{"formula": "NV (charge state −1) in diamond with a C-13 isotope fraction of 1.1% under an applied strain of (+2, −2, −2)%", "xc": "VASP (PBE) and PyCCE", "isotropic part of the ¹³C hyperfine tensor at C1 [MHz]": 85.8, "mean number of nuclear memory spins per centre": 0.331, "T_2* [µs]": 2.30, "T_2^Hahn [ms]": 0.887}